Calculated properties

Si0.5Ge0.5(100), with OH on each dimer's Si and H on its Ge, on alternate sides of the row, O atom (in CO2; bonded to C; accepting an H bond from O) of reacted CO2 (inserted into a surface Ge-Si bond), coverage 0.82 per nm² / r2SCAN on r2SCAN+rVV10 geometries (remark: one random arrangement of the alloy; other products may be lower; less sure, as electrons probably drifted into a level that the hole pulls down) / Bader charge on core-ionised O, counting the hole's positive charge: -0.71 e / ΔN_Bader of the adsorbate (core-hole state minus ground state, overestimates charge transfer): 0.52
low-cristobalite SiO2 (101) facet terminated by single silanols at 4.9/nm², surface O atom (bonded to Si, and to Si of the adsorbate; 0.1 Å above the adsorbate-free surface's top heavy atom) beside the adsorbed product of the step O-SiMe2(NMe2)* + N2O → O-SiMe(NMe2)(OMe)* + N2 (earlier: SiMe2(NMe2)2 binds at O-H and loses NMe2 as HNMe2), coverage 0.61 per nm² / r2SCAN on r2SCAN+rVV10 geometries (remark: the product may have lower forms) / Bader charge on O in the ground state: -1.62 e / Bader charge on core-ionised O, counting the hole's positive charge: -0.91 e
amorphous Al2O3 with 7.2 OH per nm², surface O atom (bonded to 2 H and Al; 0.1 Å below the adsorbate-free surface's top heavy atom) beside intact adsorbed MoF6, coverage 0.90 per nm² / r2SCAN on r2SCAN+rVV10 geometries (remark: one small patch, and a learned potential made the glass; the surface is metastable, as it has a lower form; includes a rearrangement of the slab; at best metastable, as a reacted form is lower; a bond of the surface opens) / Bader charge on O in the ground state: -1.33 e / Bader charge on core-ionised O, counting the hole's positive charge: -0.99 e
surface-hydroxylated m-HfO2(-111) (2.3 OH_t and 2.3 OH_br per nm²), O atom (bonded to C, and to Hf of the surface; one of 2 alike) of intact adsorbed CO2, coverage 0.76 per nm² / r2SCAN on r2SCAN+rVV10 geometries (remark: at best metastable, as a reacted form is lower) / Bader charge on O in the ground state: -1.24 e / Bader charge on core-ionised O, counting the hole's positive charge: -0.70 e / ΔN_Bader of the adsorbate (core-hole state minus ground state, overestimates charge transfer): 0.34 / peak-to-peak variation of the initial-state oxygen 1s shift among like atoms: 0.09 eV
bare monoclinic ZrO2(-111), surface O atom (bonded to O and 3 Zr; 2.5 Å below the adsorbate-free surface's top heavy atom; O-O 1.48 Å, O-Zr 2.21 to 2.28 Å) beside reacted F2 (split into 2 × F (on Zr)), coverage 0.75 per nm² / r2SCAN on r2SCAN+rVV10 geometries (remark: other products may be lower) / Bader charge on O in the ground state: -0.72 e
p(2×2)-O/Ir(111) (0.25 ML, fcc hollow), surface O atom (bonded to Ir, and to C of the adsorbate; 0.8 Å above the adsorbate-free surface's top heavy atom) beside intact adsorbed benzene, coverage 0.98 per nm² / r2SCAN on r2SCAN+rVV10 geometries (remark: a bond of the surface opens) / Bader charge on O in the ground state: -0.99 e / Bader charge on core-ionised O, counting the hole's positive charge: -0.67 e
cubic Y2O3 in Ia-3, F on O's site, charge +1 / DFT (r2SCAN) / mean Bader charge per atom for 3 O atoms lying 3.5 Å from the defect center: -1.47 e / mean Bader charge per atom for 2 O atoms lying 3.7 Å from the defect center: -1.46 e / net atomic charge from Bader analysis for one O atom 4.5 Å from the center of the defect: -1.46 e / mean Bader charge per atom for 2 O atoms lying 4.6 Å from the defect center: -1.46 e
bixbyite In2O3, tin-for-indium substitution complexed with the indium vacancy, charge -2, on the In site with 6 O at 2.18 Å and the In site with 6 O at 2.13 to 2.23 Å, atom: O with 3 In at 2.04 to 2.12 Å, 2.5 Å from the defect / DFT (r2SCAN) / ground-state Bader charge of O: -1.25 e / change in O Bader charge relative to the perfect crystal: 0.04 e
wurtzite ZnO in P63mc, Mo on Zn's site, charge +4, atom: O with 1 Mo at 1.81 Å and 2 Zn at 2.17 Å, 1.8 Å from the defect / DFT (r2SCAN) / ground-state Bader charge of O: -1.08 e / change in O Bader charge relative to the perfect crystal: 0.19 e
bare Si(100), with buckled dimers (p(2×2)), O atom (bonded to H and C, and to Si of the surface) of intact adsorbed MeOH, coverage 0.85 per nm² / r2SCAN on r2SCAN+rVV10 geometries / Bader charge on O in the ground state: -1.36 e / Bader charge on core-ionised O, counting the hole's positive charge: -0.88 e / ΔN_Bader of the adsorbate (core-hole state minus ground state, overestimates charge transfer): 0.31
monoclinic InGaZnO4 in P2/m, fluorine in an interstitial position complexed with fluorine in an interstitial position, Ga and Zn ordered in rows, charge -2, on the O site with 2 Ga at 1.90 Å and 2 Zn at 1.99 to 2.34 Å, atom: O with 1 Ga at 1.81 Å and 2 Zn at 1.97 to 2.00 Å, part of the defect / DFT (r2SCAN) / ground-state Bader charge of O: -1.29 e
MIM structure with a monoclinic HfO2(010) dielectric, TiN(001) electrodes and 7.5 × 10¹⁴ cm⁻² of excess O, O atom (bonded to 1 Si at 1.73 Å and 3 Hf at 2.26 to 2.27 Å; bonded to the added Si; 4.4 Å into the monoclinic HfO2(010) from the electrode's outer plane) at Si on Hf's site (3.4 Å into the monoclinic HfO2(010) from the electrode's outer plane) in a stack / DFT (r2SCAN) (remark: one small model of the interface) / Bader charge on O in the ground state: -1.53 e / screening charge (electrons gained) on the core-hole atom in bands within roughly 1 eV of EF: 0.00
m-HfO2(010) between two W(110) contacts (5.6 extra O/nm²), O atom (bonded to 1 Al at 1.87 Å, 2 Hf at 2.06 to 2.15 Å and 1 W at 2.59 Å; bonded to the added Al; 1.7 Å into the monoclinic HfO2(010) from the electrode's outer plane) at Al on W's site (in the electrode's outer plane) in a stack / DFT (r2SCAN) (remark: one small model of the interface) / Bader charge on O in the ground state: -1.49 e / screening charge (electrons gained) on the core-hole atom in bands within roughly 1 eV of EF: -0.01
anatase TiO2 in I41/amd, aluminum-for-titanium substitution complexed with hydrogen in an interstitial position, charge 0 / DFT (r2SCAN) / net atomic charge from Bader analysis for one O atom 4.5 Å from the center of the defect: -1.16 e / net atomic charge from Bader analysis for one O atom 4.9 Å from the center of the defect: -1.15 e
β-Si3N4(0001) (6.0 NH2/nm², 6.0 NH/nm²), O atom (in C6H15O3Si; bonded to C and Si; accepting an H bond from N; one of 3 alike) of the adsorbed product of the step N-H* + Si(OEt)4 → N-Si(OEt)3* + EtOH, coverage 0.67 per nm² / r2SCAN on r2SCAN+rVV10 geometries (remark: the product may have lower forms) / Bader charge on O in the ground state: -1.39 e / Bader charge on core-ionised O, counting the hole's positive charge: -0.79 e / ΔN_Bader of the adsorbate (core-hole state minus ground state, overestimates charge transfer): 0.11
unpassivated germanium (100) in the p(2×2) tilted-dimer structure, O atom (bonded to H and C, and to Ge of the surface) of intact adsorbed MeOH, coverage 0.78 per nm² / r2SCAN on r2SCAN+rVV10 geometries (remark: less sure, as electrons probably drifted into a level that the hole pulls down) / Bader charge on core-ionised O, counting the hole's positive charge: -0.78 e / ΔN_Bader of the adsorbate (core-hole state minus ground state, overestimates charge transfer): 0.28